Simulation summary

[r2SCAN+rVV10] trigonal In₆AsP₅ in P3m1: ΔH_f = -0.3 eV atom⁻¹